Simulation summary

Q: What does r2SCAN+rVV10 give for potassium bismuth uranium selenide (K₃Bi₃USe₈) [R3̄m]?
A: The 5f orbital population per U atom (occupied states) is 2.9, the mean energy of the filled uranium 5f states measured from the valence band edge is -0.57 eV, the 4p orbital population per Se atom (occupied states) is 4.7 and the mean energy of the filled selenium 4p states measured from the valence band edge is -2.32 eV.

Q: What does DFT (r2SCAN) give for Y4NiRh3 [Pmmm]?
A: The 4d orbital population per Y atom (occupied states) is 2.0, the centre of gravity of the occupied Y 4d states with respect to the Fermi energy is -2.44 eV, the 3d orbital population per Ni atom (occupied states) is 8.9, the centre of gravity of the occupied Ni 3d states with respect to the Fermi energy is -1.74 eV, the 4d orbital population per Rh atom (occupied states) is 8.4 and the centre of gravity of the occupied Rh 4d states with respect to the Fermi energy is -2.47 eV.

Q: What does DFT (r2SCAN) give for Sc<sub>3</sub>PdAuIn<sub>3</sub> intermetallic [#174]?
A: The 5s orbital population per In atom (occupied states) is 1.2, the centre of gravity of the occupied In 5s states with respect to the Fermi energy is -5.82 eV, the 5p orbital population per In atom (occupied states) is 2.4 and the centre of gravity of the occupied In 5p states with respect to the Fermi energy is -2.72 eV.

Q: What does DFT (r2SCAN) give for Hf2TaAlB8 [P6/mmm]?
A: The 5d orbital population per Hf atom (occupied states) is 3.0, the centre of gravity of the occupied Hf 5d states with respect to the Fermi energy is -4.41 eV, the 5d orbital population per Ta atom (occupied states) is 3.9, the centre of gravity of the occupied Ta 5d states with respect to the Fermi energy is -5.07 eV, the 3p orbital population per Al atom (occupied states) is 1.4 and the centre of gravity of the occupied Al 3p states with respect to the Fermi energy is -8.43 eV.

Q: What does DFT (r2SCAN) give for Ca2NiCu3 [P63/mmc]?
A: The 3d orbital population per Ni atom (occupied states) is 9.1, the centre of gravity of the occupied Ni 3d states with respect to the Fermi energy is -1.37 eV, the 3d orbital population per Cu atom (occupied states) is 9.8 and the centre of gravity of the occupied Cu 3d states with respect to the Fermi energy is -3.14 eV.

Task: estimate the DFT (r2SCAN) result for ZnCO<sub>3</sub> (zinc carbonate) [#62].
Answer: 3d orbital population per Zn atom (occupied states) 10, mean energy of the filled zinc 3d states measured from the valence band edge -4.39 eV, 2p orbital population per C atom (occupied states) 1.4, mean energy of the filled carbon 2p states measured from the valence band edge -6.58 eV, 2p orbital population per O atom (occupied states) 4.9 and mean energy of the filled oxygen 2p states measured from the valence band edge -3.74 eV

Task: estimate the DFT (r2SCAN) result for lithium barium lutetium sulfide (LiBaLuS<sub>3</sub>) [#63].
Answer: 5p orbital population per Ba atom (occupied states) 6.0, mean energy of the filled barium 5p states measured from the valence band edge -12.10 eV, 5d orbital population per Lu atom (occupied states) 1.9, 4f orbital population per Lu atom (occupied states) 14, mean energy of the filled lutetium 4f states measured from the valence band edge -3.71 eV and 3p orbital population per S atom (occupied states) 5.1

Task: estimate the DFT (r2SCAN) result for magnesium platinum indium germanide (Mg<sub>3</sub>PtIn<sub>3</sub>Ge<sub>2</sub>) [#189].
Answer: 5d orbital population per Pt atom (occupied states) 9.1, centre of gravity of the occupied Pt 5d states with respect to the Fermi energy -3.85 eV, 5s orbital population per In atom (occupied states) 1.2, centre of gravity of the occupied In 5s states with respect to the Fermi energy -6.26 eV, 5p orbital population per In atom (occupied states) 2.4 and centre of gravity of the occupied In 5p states with respect to the Fermi energy -4.00 eV